Crystal  Case  Functional  Minimum Br–Mo interatomic distance in charge state 0 [Å]  Displacement of Br from the lattice site in charge state 0 [Å]  Minimum Br–Mo interatomic distance in charge state -1 [Å]  Displacement of Br from the lattice site in charge state -1 [Å]
2H-MoS<sub>2</sub>  Br<sub>S</sub> defect  hybrid DFT (HSE06)  2.58  0.30  2.65  0.32